Calculated properties

DFT-PBEsol gives Al5 As2 Ga1 P4 (space group Cm) ((001)-plane biaxial strain: -2%) (remark: doubtful) an electron effective mass of 0.39 m_e.
TASK gives lead(II) carbonate (PbCO3) (space group Pmmn) (at the lattice parameters of BaCO3) an electron effective mass of 1.52 m_e.
DFT-PBEsol predicts that Si2C3 (space group C2/m) (+2% uniaxial strain along [100]) has an electron effective mass of 0.57 m_e.
DFT-r2SCAN predicts that La2PdZnO6 (space group R-3) has an electron effective mass of 1.48 m_e.